| Crystal | Symmetry | Case | Functional | Remark | Result |
|---|---|---|---|---|---|
| AgCo | P3m1, #156 | antiferromagnetic order between adjacent (11-20) planes | DFT-LDA | - | density of states within about 0.2 eV of the Fermi level 1.416 states/eV per atom; largest spin moment on one atom 1.241 μB |
| CoFeSeTe | - | two-dimensional (2D) nanosheet | DFT (PBE) | doubtful | density of states within about 0.2 eV of the Fermi level 0.492 states/eV per atom |
| cubic perovskite NbBaO3 | Pm-3m, #221 | under +1.5% shear between [110] and [001] | DFT (PBEsol) | - | density of states within about 0.2 eV of the Fermi level 0.245 states/eV per atom; energy relative to the unstrained cell 0.756 meV/atom; shear stress 1.206 GPa |
| Nd2O2Se | P-3m1 | -1% biaxial strain in the (0001) plane | DFT (PBEsol) | doubtful | density of states within about 0.2 eV of the Fermi level 4.868 states/eV per atom |